Simulation summary

compound & symmetry & method & powder d$_{eff}$ [pm/V] & max. d$_{SHG}$ (all polarizations parallel) [pm/V] & Miller's delta [pm/V] \\
\hline
LaAl3(BO3)4 & R32 & r2SCAN & 1.16 & 1.68 & 0.115 \\